Simulation summary

| Compound | Symmetry | Theory | DOS(EF) [per eV per atom] |
|---|---|---|---|
| LaNi₈Si₃ | C2/c, monoclinic | DFT-r2SCAN | 0.65 |
| TaSeS | R3m, rhombohedral | r2SCAN+rVV10 | 0.53 |
| CaGa₂Al₄ | Cmmm, orthorhombic | DFT-r2SCAN | 0.39 |
| BiIn3Te4 | Immm | r2SCAN+rVV10 | 0.59 |
| Hf₂Cu₃Ag | P4mm, tetragonal | DFT-r2SCAN | 0.37 |
| Sc₄Rh₂Ga | R3̄m, rhombohedral | DFT-r2SCAN | 0.55 |
| Y₆AgS₄ | Cmcm, orthorhombic | DFT-r2SCAN | 0.50 |
| ScFeAl₄ | Pmma, orthorhombic | DFT-r2SCAN | 0.37 |
| SmRu₄B₄ | I4₁/acd, tetragonal | DFT-r2SCAN | 0.76 |
| Ta₂WSe₂S₄ | P3m1, trigonal | r2SCAN+rVV10 | 0.43 |
| Co4Ni8Rh | C2/m | DFT-r2SCAN | 0.86 |
| Co₇Pt₃ | C2/m, monoclinic | DFT-r2SCAN | 0.70 |
| Cs2Zn3RhF12 | R-3m | DFT-r2SCAN | 0.27 |
| Sr₂Zn₃Ga₄Sn | P4̄m2, tetragonal | DFT-r2SCAN | 0.27 |
| AuSc₄SeS₂ | P2/m, monoclinic | DFT-r2SCAN | 0.59 |
| ScAgGa | Imm2, orthorhombic | DFT-r2SCAN | 0.39 |
| BaMg₂PdZn | P4/mmm, tetragonal | DFT-r2SCAN | 0.52 |
| LiCaHg | Cmcm, orthorhombic | DFT-r2SCAN | 0.56 |
| NbAuZn | I4mm, tetragonal | DFT-r2SCAN | 0.32 |
| Y₂PtSi | P2₁/m, monoclinic | DFT-r2SCAN | 0.26 |
| La₆CoGa₃ | P2₁/c, monoclinic | DFT-r2SCAN | 0.97 |
| La5Sb2AsN | P4/mmm | r2SCAN+rVV10 | 0.70 |
| Sc₃AgC | I4/mcm, tetragonal | DFT-r2SCAN | 0.96 |
| Ba₄SnBi₄ | P4₂/nmc, tetragonal | r2SCAN+rVV10 | 0.080 |